zinc-blende GaAs (space group F-43m), interstitial W, charge +1, spin 1/2, about C3v symmetry by DD-PBE0 on HSE06 geometries -> total spin population on the As atoms 0.24 electrons, total spin population on the Ga atoms 0.08 electrons, total spin population on the W atoms 0.67 electrons